DFT results

isolated slab with 5 metal-atom layers built from bulk P21/c Hf₀.₅Zr₀.₅O₂ in the (1̄11) orientation, ordered in alternate Hf and Zr planes, both in-plane lattice constants strained by -3%, zero adsorbate coverage; r²SCAN+rVV10 (remark: this method missed its lab check); change from the bulk in the spacing between cation layers 1 and 2 (counted from the face with the higher vacuum level) 0.2 %; change from the bulk in the spacing between cation layers 2 and 3 (counted from the face with the higher vacuum level) 0.0 %; change from the bulk in the spacing between cation layers 3 and 4 (counted from the face with the higher vacuum level) 0.0 %; change from the bulk in the spacing between cation layers 4 and 5 (counted from the face with the higher vacuum level) 0.3 %
isolated slab with 6 metal-atom layers built from bulk P21/c ZrO₂ in the (010) orientation, under -3% biaxial strain, clean surfaces; r²SCAN+rVV10 (remark: this method missed its lab check); change from the bulk in the spacing between cation layers 1 and 2 (counted from the surface, mean of both faces) -7.1 %; change from the bulk in the spacing between cation layers 2 and 3 (counted from the surface, mean of both faces) 2.0 %; change from the bulk in the spacing between cation layers 3 and 4 (counted from the surface, mean of both faces) -0.6 %
a free-standing (001) film of 6 cation layers cut from antipolar orthorhombic (Pbca) HfO2, indexed on a 10.0 × 5.2 × 5.0 Å cell, with 2 × (O replaced by NH) on each face per 52 Å² cell; r²SCAN+rVV10 (remark: not checked against measurements); change from the bulk in the spacing between cation layers 1 and 2 (counted from the surface, mean of both faces) -11.6 %; change from the bulk in the spacing between cation layers 2 and 3 (counted from the surface, mean of both faces) 1.9 %; change from the bulk in the spacing between cation layers 3 and 4 (counted from the surface, mean of both faces) -0.3 %
a free-standing (10-10) film of 12 cation layers cut from α (corundum, R-3c) Al2O3, indexed on a 4.8 × 4.8 × 13.0 Å cell, with 3 × (O replaced by NH) on each face per 62 Å² cell; r²SCAN+rVV10 (remark: not checked against measurements); change from the bulk in the spacing between cation layers 1 and 2 (counted from the surface, mean of both faces) -3.0 %; change from the bulk in the spacing between cation layers 2 and 3 (counted from the surface, mean of both faces) 7.8 %; change from the bulk in the spacing between cation layers 3 and 4 (counted from the surface, mean of both faces) -4.2 %; change from the bulk in the spacing between cation layers 4 and 5 (counted from the surface, mean of both faces) 2.5 %; change from the bulk in the spacing between cation layers 5 and 6 (counted from the surface, mean of both faces) -1.4 %; change from the bulk in the spacing between cation layers 6 and 7 (counted from the surface, mean of both faces) 1.0 %
unsupported (100) thin film of brookite-phase TiO₂ with 6 cation layers, indexed with a = 9.2 Å, b = 5.4 Å, c = 5.1 Å, coverage of 1 HF per 28 Å² on each surface; r²SCAN+rVV10 (remark: not checked against measurements); change from the bulk in the spacing between cation layers 1 and 2 (counted from the surface, mean of both faces) -1.1 %; change from the bulk in the spacing between cation layers 2 and 3 (counted from the surface, mean of both faces) -0.1 %; change from the bulk in the spacing between cation layers 3 and 4 (counted from the surface, mean of both faces) -0.7 %
unsupported (101̄0) nanosheet of 6 cation layers taken from the wurtzite polymorph of ZnO (P6_3mc), 2×1 supercell, 2 HCl adsorbed on each surface per 34 Å² cell; r²SCAN+rVV10 (remark: not checked against measurements); change from the bulk in the spacing between cation layers 1 and 2 (counted from the surface, mean of both faces) 3.7 %; change from the bulk in the spacing between cation layers 2 and 3 (counted from the surface, mean of both faces) 0.4 %; change from the bulk in the spacing between cation layers 3 and 4 (counted from the surface, mean of both faces) 0.1 %